DFT-r2SCAN gives Mg2Cu3Ge (R-3m) a DOS near EF (about ±0.4 eV) of 0.249 states/eV per atom.
vdW-DF-C09 gives Re substituting for Ru in Ba3Ru2ZnO9 (P-3m1) (1 in 4) a DOS near EF (about ±0.4 eV) of 0.492 states/eV per atom.
DFT-r2SCAN predicts that LaPt2Zn2 (I4/mmm) (remark: doubtful) has a lattice parameter c of 11.85 Å.
EV93 gives P substituting for O (3-fold site) in PrC3O6H3 (R3m) (1 in 12) a total magnetic moment per cell of 3 Bohr magnetons and a maximum spin magnetic moment on a single atom of 1.857 Bohr magnetons.